DFT results

We ran r²SCAN on MnFe3 [Pm-3m] (remark: doubtful) and found that its elastic Debye temperature is 642.6 K.
We ran GGA-PBE on AlGaPSb [Pm] and found that its elastic Debye temperature is 323.1 K.
When L12 Pd3Pt [Pm-3m] is calculated with WC, the elastic Debye temperature is 276.3 K.
When monoclinic As5 In6 Sb1 [Cm] is calculated with PET-OMAD-S (machine-learned potential), the elastic Debye temperature is 224.9 K.
We ran PET-OMAD-S (machine-learned potential) on tetragonal Cl10 Cs1 K1 Sn4 [I422] and found that its elastic Debye temperature is 140.4 K.
When cubic K1 O6 Rb1 W2 [Fm-3m] is calculated with PET-OMAD-S (machine-learned potential), the elastic Debye temperature is 564.3 K.
We ran MACE-MPA-0+D3(BJ) (machine-learned potential) on LuYO3 [C2/m] and found that its elastic Debye temperature is 381.1 K.
When tetragonal Au2 Ge1 Sc2 Sn1 [P-4m2] is calculated with r²SCAN, the elastic Debye temperature is 282.6 K.
When rhombohedral Al1 Ga1 In2 O6 [R3] is calculated with SevenNet-l3i5 (machine-learned potential), the elastic Debye temperature is 522.0 K.
When monoclinic Mg3 O5 Zn2 [C2/m] is calculated with GGA-PBEsol, the elastic Debye temperature is 694.4 K.
We ran GGA-PBE on monoclinic Cd2 O8 Sn3 [C2/m] and found that its elastic Debye temperature is 323.9 K.
We ran GFN1-xTB (tight binding) on monoclinic C1 Cr1 N3 Ti7 [C2] and found that its elastic Debye temperature is 584.1 K.